DFT results

[MACE-MPA-0+D3(BJ) (machine-learned potential)] half-Heusler FeTaSb (remark: without LO-TO splitting): highest phonon wavenumber at q = 0 (without LO–TO splitting) = 207 1/cm
[DFT (PBEsol)] Ca3GeS (space group Pnma) (remark: without LO-TO splitting): highest phonon wavenumber at q = 0 (without LO–TO splitting) = 299 1/cm
[MACE-MPA-0 (machine-learned potential)] rhombohedral MoNb (space group R-3m) (remark: without LO-TO splitting): highest phonon wavenumber at q = 0 (without LO–TO splitting) = 239 1/cm
[PET-OMat-S (machine-learned potential)] tetragonal lanthanum dicarbide (space group I4/mmm) (remark: without LO-TO splitting): highest phonon wavenumber at q = 0 (without LO–TO splitting) = 1645 1/cm
[PET-OMat-S (machine-learned potential)] tetragonal ordered Ta0.5Nb0.5Ru (space group P4/mmm) (remark: without LO-TO splitting): highest phonon wavenumber at q = 0 (without LO–TO splitting) = 195 1/cm
[optB88-vdW] TiAl3 (space group Cmmm) (remark: without LO-TO splitting): highest phonon wavenumber at q = 0 (without LO–TO splitting) = 350 1/cm
[AM05] cubic ordered AlSb0.25P0.75 (space group P-43m), +2% uniaxial strain along [001] (remark: without LO-TO splitting): highest phonon wavenumber at q = 0 (without LO–TO splitting) = 400 1/cm
[DFT (r2SCAN)] cubic perovskite GeTiO3 (remark: without LO-TO splitting): highest phonon wavenumber at q = 0 (without LO–TO splitting) = 567 1/cm